DFT results

| formula | space group | system | theory | off-center displacement of Fe [Å] |
|---|---|---|---|---|
| indium(III) phosphide | - | point defect Fe_In, q = -1, 4 unpaired spins | r2SCAN meta-GGA | 0.00 |
| indium gallium zinc oxide | R3m, rhombohedral | point defect Fe_Zn, ordered cell, defect charge +2, 2S = 4 | r2SCAN meta-GGA | 0.17 |